crystal	case	functional	remark	result
Sb on Ta's site in amorphous Ta4N5	mean over sites	PBEsol on r²SCAN geometries	not checked against measurements; a learned potential made the glass	substitution energy (against bulk Sb and bulk Ta) 3.88 eV
Zn substituting for one Ru atom at a depth of 0.3 Å in Ru(10-11)	-	r²SCAN+rVV10 on rescaled rev-vdW-DF2 geometries	the same calculation in rev-vdW-DF2 missed its lab check on pure metals	substitution energy (Zn taken from solid Zn, Ru returned to solid Ru) -0.76 eV; segregation energy (from the like site 4.4 Å deep, negative if this site is favored) -1.18 eV
Zn substituted for one Ti atom 2.2 Å below the TiN(100) surface	-	r²SCAN+rVV10 on rescaled rev-vdW-DF2 geometries	the same calculation in rev-vdW-DF2 missed its lab check on pure metals	substitution energy (Zn taken from solid Zn, Ti returned to solid Ti) 3.90 eV; segregation energy (from the like site 4.2 Å deep, negative if this site is favored) -0.09 eV
one Pt atom filling a single Ti vacancy 0.2 Å beneath the Si/Ti-terminated (0001) facet of Ti5Si3	-	RPBE on rescaled rev-vdW-DF2 geometries	the same calculation in rev-vdW-DF2 missed its lab check on pure metals	substitution energy (Pt taken from solid Pt, Ti returned to solid Ti) -0.98 eV; segregation energy (from the like site 5.1 Å deep, negative if this site is favored) -1.31 eV
Ti(0001) with one top-layer Ti atom replaced by Zn	-	r²SCAN+rVV10 on rescaled rev-vdW-DF2 geometries	the same calculation in rev-vdW-DF2 missed its lab check on pure metals; magnetic, but relaxed without spin	substitution energy (Zn taken from solid Zn, Ti returned to solid Ti) -0.94 eV; segregation energy (from the like site 4.5 Å deep, negative if this site is favored) -0.54 eV
C49-TiSi2(021), Si-terminated, with one Si at 0.3 Å depth replaced by Ni	setting with a < c < b	r²SCAN+rVV10 on rescaled rev-vdW-DF2 geometries	the same calculation in rev-vdW-DF2 missed its lab check on pure metals; the real surface would probably be partly covered by its own adatoms	substitution energy (Ni taken from ferromagnetic solid Ni, Si returned to solid Si) 0.37 eV; segregation energy (from the like site 5.1 Å deep, negative if this site is favored) 0.15 eV
Mg substituting for one Zr atom at a depth of 4.6 Å in Si-terminated ZrSi2(021)	c < a < b setting	BEEF-vdW on rescaled rev-vdW-DF2 geometries	the same calculation in rev-vdW-DF2 missed its lab check on pure metals	substitution energy (Mg taken from solid Mg, Zr returned to solid Zr) 3.09 eV
Zr in place of one Al atom in the top plane of the Al/Ni-terminated NiAl(110) surface	-	r²SCAN+rVV10 on rescaled rev-vdW-DF2 geometries	the same calculation in rev-vdW-DF2 missed its lab check on pure metals	substitution energy (Zr taken from solid Zr, Al returned to solid Al) 0.21 eV; segregation energy (from the like site 4.2 Å deep, negative if this site is favored) -1.04 eV
substitutional Ta on the W site in amorphous Ni55W45	site average	PBEsol on r²SCAN geometries	not checked against measurements; a learned potential made the glass; only 1 site gave a value	substitution energy (against bulk Ta and bulk W) -0.56 eV
substitutional In at a lattice site 5.2 Å below the ferromagnetic Ni(100) surface	-	RPBE on rescaled rev-vdW-DF2 geometries	the same calculation in rev-vdW-DF2 missed its lab check on pure metals	substitution energy (In taken from gaseous InH3 minus 3/2 H2, Ni returned to ferromagnetic solid Ni) -1.39 eV
substitutional Be on the Ni site in amorphous Ni60Nb40	site average	r2SCAN meta-GGA	not checked against measurements; a learned potential made the glass; only 2 sites gave a value	substitution energy (against bulk Be and bulk Ni) -0.01 eV
substitutional Ga on the Mo site in amorphous MoN	site average	r2SCAN meta-GGA	not checked against measurements; a learned potential made the glass	substitution energy (against bulk Ga and bulk Mo) 1.43 eV